compound & symmetry & system & functional & remark & result & measured \\
\hline
WNb$_{4}$ & C2/m & - & PBEsol & - & DOS within ~0.2 eV of E$_{F}$ 1.172 states/eV per atom & - \\
NbCoMo4 & Cmm2 & +2.4% biaxial strain in the (001) plane & MS0 & - & DOS within ~0.2 eV of E$_{F}$ 0.719 states/eV per atom & - \\
Zr$_{2}$Hf$_{2}$CoIrSi$_{4}$ & C222 & - & HSE06 & - & DOS within ~0.2 eV of E$_{F}$ 0.384 states/eV per atom; electron spin polarization in an energy window around E$_{F}$ 14.89 %; largest local magnetic moment (spin contribution) 1.810 Bohr magnetons & - \\
CaCu & Cmcm & - & vdW-DF-cx & - & DOS within ~0.2 eV of E$_{F}$ 0.528 states/eV per atom; average electron speed at the Fermi level 5.543 10⁵ m/s; free-carrier plasma energy averaged over all directions 4.950 eV; ρ$_{0λ}$ averaged over transport directions 13.40 10⁻¹⁶ Ω m² & - \\
TaVCSi & P$\bar{3}$m1 & - & r2SCAN & - & DOS within ~0.2 eV of E$_{F}$ 0.390 states/eV per atom & - \\
BaPtZn & P6$_{3}$/mmc & +2% uniaxial strain parallel to [11$\bar{2}$0] & PBEsol & - & DOS within ~0.2 eV of E$_{F}$ 0.454 states/eV per atom; strain energy 1.316 meV atom⁻¹; axial stress under uniaxial loading (tensile positive) 0.932 GPa & - \\
In$_{2}$AuBi$_{3}$ & Cm & - & MS1 & - & DOS within ~0.2 eV of E$_{F}$ 0.470 states/eV per atom & - \\
NbNi$_{2}$ & Fd$\bar{3}$m & - & SCAN & - & DOS within ~0.2 eV of E$_{F}$ 1.637 states/eV per atom & - \\
Ag$_{2}$Sb & C2/c & - & PBEsol & - & DOS within ~0.2 eV of E$_{F}$ 0.448 states/eV per atom; Voigt–Reuss–Hill shear modulus 10.97 GPa; Young's modulus E in the Hill approximation 31.65 GPa; free-carrier plasma energy averaged over all directions 5.477 eV; ρ$_{0λ}$ averaged over transport directions 12.26 10⁻¹⁶ Ω m²; Poisson's ratio from the Hill-averaged bulk and shear moduli 0.442 & - \\
fcc Cu & - & under biaxial strain of +1.5% in the (110) plane & r2SCAN+D3(BJ) & - & DOS within ~0.2 eV of E$_{F}$ 0.284 states/eV per atom; average electron speed at the Fermi level 11.43 10⁵ m/s; free-carrier plasma energy averaged over all directions 9.286 eV; ρ$_{0λ}$ averaged over transport directions 6.557 10⁻¹⁶ Ω m²; strain energy 5.088 meV atom⁻¹; average in-plane normal stress (+ tensile, − compressive) 4.528 GPa & unstrained Cu (Fm-3m): plasma energy = 9.3 eV (bulk, Drude parameter) \\
Mg$_{2}$AuAg & Fm$\bar{3}$m & input structure in space group I4/mmm & LAK & - & DOS within ~0.2 eV of E$_{F}$ 0.267 states/eV per atom; average electron speed at the Fermi level 12.96 10⁵ m/s; energy difference ΔE with respect to the Fm$\bar{3}$m phase -2.50 meV atom⁻¹ & - \\
hexagonal InFeO$_{3}$ & - & - & PBEsol & not the ground state & DOS within ~0.2 eV of E$_{F}$ 0.698 states/eV per atom; electron spin polarization in an energy window around E$_{F}$ -79.56 %; largest local magnetic moment (spin contribution) 2.291 Bohr magnetons & - \\
In$_{2}$AuAg & Fm$\bar{3}$m & - & PBEsol & - & DOS within ~0.2 eV of E$_{F}$ 0.400 states/eV per atom; free-carrier plasma energy averaged over all directions 8.624 eV; ρ$_{0λ}$ averaged over transport directions 8.082 10⁻¹⁶ Ω m² & - \\
Ge4PbC3 & P3m1 & - & GFN1-xTB (tight binding) & - & DOS within ~0.2 eV of E$_{F}$ 0.146 states/eV per atom; Voigt–Reuss–Hill shear modulus 42.34 GPa; Young's modulus E in the Hill approximation 111.5 GPa; C$_{11}$ 152.1 GPa; C$_{12}$ 78.67 GPa; C$_{13}$ 52.89 GPa & - \\
PbAgBi & P6$_{3}$mc & lattice fixed to that of CdAgBi & HSE06 & - & DOS within ~0.2 eV of E$_{F}$ 0.254 states/eV per atom & - \\
NbZr2 & P6/mmm & - & r2SCAN & - & DOS within ~0.2 eV of E$_{F}$ 1.213 states/eV per atom; average electron speed at the Fermi level 3.349 10⁵ m/s & - \\